DFT results

According to DFT-PBEsol, CuAg3I4 (space group P-43m) has a B0 of 37 GPa. At the PET-OMAD-S (machine-learned potential) level, C5Mo6 (space group #12) shows a B0 of 313 GPa. According to SevenNet-0+D3(BJ) (machine-learned potential), Sn3S2Se4 (space group C2/m) has a B0 of 32 GPa. According to MACE-MPA-0 (machine-learned potential), CoRh (space group #12) has a B0 of 222 GPa.